Computed values

Crystal & Space group & System & Theory & Result \\
\hline
Nb2RhAu2 & Immm & 197Au Mössbauer spectrum & DFT (r2SCAN) & Mössbauer quadrupole splitting of gold -0.85 mm/s; principal EFG component V$_{zz}$ at the Au site -7.68 ×10²¹ V/m²; (V$_{xx}$ − V$_{yy}$)/V$_{zz}$ at the Au site 0.51 \\
Sr$_4$AgAuN$_2$ & Amm2, orthorhombic & 197Au Mössbauer resonance & DFT (r2SCAN) & Mössbauer quadrupole splitting of gold -1.65 mm/s; principal EFG component V$_{zz}$ at the Au site -15.5 ×10²¹ V/m²; (V$_{xx}$ − V$_{yy}$)/V$_{zz}$ at the Au site 0.15 \\
Mg$_8$Ir$_2$In & Cm, monoclinic & 193Ir Mössbauer resonance & DFT (r2SCAN) & Mössbauer quadrupole splitting of iridium 0.82 mm/s; principal EFG component V$_{zz}$ at the Ir site 4.99 ×10²¹ V/m²; (V$_{xx}$ − V$_{yy}$)/V$_{zz}$ at the Ir site 0.61 \\
Mg8Pt2Au & C2/m & 197Au Mössbauer spectrum & DFT (r2SCAN) & Mössbauer quadrupole splitting of gold -1.21 mm/s; principal EFG component V$_{zz}$ at the Au site -11.2 ×10²¹ V/m²; (V$_{xx}$ − V$_{yy}$)/V$_{zz}$ at the Au site 0.32 \\
AgSnIrS$_3$ & Cmcm, orthorhombic & 193Ir Mössbauer resonance & DFT (r2SCAN) & Mössbauer quadrupole splitting of iridium -2.29 mm/s; principal EFG component V$_{zz}$ at the Ir site -13.0 ×10²¹ V/m²; (V$_{xx}$ − V$_{yy}$)/V$_{zz}$ at the Ir site 0.95 \\
MoRuRhIr & Pmmm, orthorhombic & 193Ir Mössbauer resonance & DFT (r2SCAN) & Mössbauer quadrupole splitting of iridium 0.48 mm/s; principal EFG component V$_{zz}$ at the Ir site 3.07 ×10²¹ V/m²; (V$_{xx}$ − V$_{yy}$)/V$_{zz}$ at the Ir site 0.25 \\
Ir$_3$Au$_2$In$_8$ & Cmmm, orthorhombic & 197Au Mössbauer resonance & DFT (r2SCAN) & Mössbauer quadrupole splitting of gold 0.44 mm/s; principal EFG component V$_{zz}$ at the Au site 4.18 ×10²¹ V/m²; (V$_{xx}$ − V$_{yy}$)/V$_{zz}$ at the Au site 0.06 \\
MgNiIrIn & F$\bar{4}$3m, cubic & 193Ir Mössbauer resonance & DFT (r2SCAN) & Mössbauer quadrupole splitting of iridium -0.16 mm/s; principal EFG component V$_{zz}$ at the Ir site -1.01 ×10²¹ V/m²; (V$_{xx}$ − V$_{yy}$)/V$_{zz}$ at the Ir site 0.00 \\